Calculated properties

optB88-vdW//rev-vdW-DF2 run on surface reaction CHNH_ads → CH_ads + NH_ads at the Ni/Si-terminated (111) surface of NiSi (remark: the same calculation in rev-vdW-DF2 missed its lab check) finished: barrier height from the adsorbed reactant to the transition state = 1.01 eV
r²SCAN+rVV10 run on Si(111), with one H on each top Si atom, reaction Si-H* + ZrCl4 → Si-ZrCl3* + HCl (ligand exchange on a hydrogen-ended surface), 1.15 nm² cell (remark: so low a frequency is only rough) finished: lower bound on the imaginary frequency of the transition state = 148 1/cm
DFT-r2SCAN run on a-InGaZnO4, O atom (bonded to 1 In and 2 Ga; 2.47 Å from the defect) at an O vacancy holding two H (charge 0; as two H on metals; the missing O was bonded to 2 Ga and 1 Zn; nearest metals Ga at 1.7 Å, Ga at 1.9 Å, Zn at 2.0 Å, Zn at 3.8 Å and In at 3.9 Å) (remark: not checked against measurements; a learned potential made the glass; with the core hole its sign may differ) finished: initial-state O 1s core-level binding energy shift relative to the O average in the defect-free film = 0.21 eV, defect-induced initial-state shift in the O 1s binding energy of the same atom = -0.09 eV
LAK + defect scattering theory run on niobium (Im-3m, #229), B interstitial (B_i) finished: Δρ0/c in the dilute limit = 6.88 μΩ cm per at.%
rev-vdW-DF2 run on (CH3)3CNH2 on Mo(111) finished: d_min(N–Mo), adsorbate N to surface Mo = 2.30 angstrom, C–C bond length in the adsorbate = 1.53 angstrom, C-N bond length of the adsorbed species = 1.50 angstrom
r²SCAN+rVV10 run on antipolar Pbca phase of Hf0.5Zr0.5O2 with Nd substituted on 12.5% of the cation sites and 3.12% of the O sites vacant for charge compensation, stress-free, Hf14Zr14Nd4O62 SQS supercell, one configuration finished: O effective coordination number = 3.3, mean bond length at O sites = 2.148 angstrom
PBEsol + a Boltzmann size-effect model run on rock-salt titanium nitride (Fm-3m, #225), orientation-averaged, single crystal, diffuse surface scattering (p = 0) (remark: not checked against measurements; its bulk resistivity comes from a calculation that missed its lab check) finished: electrical resistivity at T = 295 K for a square cross-section interconnect line with 5 nm width = 25.5 μΩ cm, electrical resistivity at T = 295 K for a square cross-section interconnect line with 10 nm width = 19.2 μΩ cm, electrical resistivity at T = 295 K for a square cross-section interconnect line with 20 nm width = 16.3 μΩ cm, electrical resistivity at T = 295 K for a square cross-section interconnect line with 50 nm width = 14.7 μΩ cm
RPBE//rev-vdW-DF2 run on atomic H adsorbed on Mo/N-terminated β-Mo2N(001) (remark: the same calculation in rev-vdW-DF2 missed its lab check) finished: formation energy relative to H2(g) = -0.29 eV
DFT-HSE06 run on oxygen interstitial (O_i) in a-In-Ga-Zn-O with In:Ga:Zn = 3:2:1, EF = E_CBM, μ_O = ½E(O2), peroxide site, bond lengths at q = 0: O(1)–Ga 1.86 Å, O(1)–In 2.18 Å, O(2)–Ga 2.16 Å, O(2)–In 2.17 Å (remark: a learned potential made the glass; not checked against measurements, and a related check on crystals missed; a single hole may be bound too weakly; one site in one model; includes a lasting rearrangement of the glass) finished: defect formation energy, q = -1 = 0.41 eV
r²SCAN-D4//ωB97X-D3(BJ) run on the gas-phase dissociative electron attachment e⁻ + AlMe2(OSiH3) → AlMe(OSiH3) + CH3⁻ (remark: not checked against measurements) finished: thermodynamic threshold (T = 0 K) = 3.38 eV
HSE06 on r²SCAN+rVV10 geometries run on Ti-doped antipolar orthorhombic Pbca Hf0.5Zr0.5O2 with 12.5% of the cation sites occupied by Ti, stress-free, Hf14Zr14Ti4O64 SQS supercell, one configuration (remark: not checked against measurements) finished: relative energy with respect to the ferroelectric Pca2_1 phase = -1.2 meV per formula unit
LAK on r²SCAN geometries run on amorphous In-Zn-O with In:Zn = 1:2, O atom (neighbours Zn at 1.95 Å (which has 4 O), Zn at 1.97 Å (4 O), In at 2.19 Å (6 O), In at 2.30 Å (6 O); 2.44 Å from the defect) at interstitial H (charge 0; as H on metal; nearest metals Zn at 1.7 Å, In at 2.4 Å, Zn at 2.8 Å, In at 2.9 Å and Zn at 3.1 Å) (remark: a learned potential made the glass; the structure isn't a minimum in HSE06; this form is never the stable one in HSE06) finished: ¹⁷O Fermi contact term = -42.6 MHz, smallest-magnitude ¹⁷O A-tensor principal component = -14.6 MHz, principal ¹⁷O hyperfine coupling constant of intermediate magnitude = -15.1 MHz, ¹⁷O hyperfine principal value (largest in magnitude) = -98.2 MHz